DFT results

a-SiOC with 9% C and no H, with a single Sn interstitial, charge 0, mean over cells' lowest sites | r²SCAN (remark: the glass is a bond-switching model) | atoms-in-molecules (AIM) charge on Sn 1.14 e | net spin magnetization 0.0 μ_B
cubic HfC (hafnium monocarbide) (No. 225), Sn_i diffusion | r²SCAN | Bader charge of Sn in the lowest-energy configuration -0.47 e | μ(Sn) in the lowest-energy state 0 μ_B | defect relaxation volume in the ground state 26.8 Å3 | d_min(Sn-C) in the lowest-energy configuration 2.19 Å | d_min(Sn-Hf) in the lowest-energy configuration 2.57 Å